Computed values

| Compound | Symmetry | Case | Functional | Remark | Result |
|---|---|---|---|---|---|
| amorphous SiO2 dried to 1.4 free OH per nm², with strained Si atoms exposed | - | inhibitor layer of butanethiol (bound by BuSH → C4H9S* + H*, opening a bond of the surface), simulation cell cross-section 1.45 nm² | HSE06-D3(BJ)//r²SCAN+rVV10 | r2SCAN+rVV10 missed its lab check on layers' densities and losses; one more molecule would fit; one patch of a glass that a learned potential made; sensitive to the site; the slab has a lower form | areal density at saturation (limit: no sites left, or further molecules bound more than 1.3 eV less strongly than the first) 0.7 molecules per nm² |
| bare W(110) | - | reaction Hf(NMe2)4 → Hf(NMe2)3* + NMe2* (Hf(NMe2)4 = tetrakis(dimethylamido)hafnium) at a full inhibitor layer of methanesulfonic acid (bound by MeSO3H → CH3SO3* + ½ H2; 6.1 per nm²), less one molecule per cell,, 1.48 nm² cell, gas at 10 Pa | transition-state theory on optB88-vdW//r²SCAN+rVV10 | not checked against measurements; a lower path may exist; from a constrained structure, not a true saddle; its electronic state is in doubt; the inhibitors move aside, over an unknown barrier; with estimated vibrations | common logarithm of the forward reaction rate coefficient (per second, from the adsorbed state) at 250 °C -25.0 |
| Mo(110) whose terrace holds 3.6 I atoms per nm² | - | etch step *MoI + *I → MoI2(g) (the Mo is an adatom, and takes I from the terrace), 1.12 nm^2 surface supercell | RPBE//r²SCAN+rVV10 | not checked against measurements | E(adsorbed product, lowest form found) − E(reactant state) -0.23 eV |
| 4H-SiC | P63mc | vacancy of C next to a vacancy of Si, on the hexagonal site of Si and the quasi-cubic site of C, net spin 2 μB at charge 0 and 1 μB at charge -1, in a metastable form at charge -1 | r2SCAN | the spin is unsure | offset ΔQ of the potential energy curve minima for charge states 0 and -1 0.82 amu^½ Å; largest shift in atomic position between the relaxed 0 and -1 charge states 0.05 Å |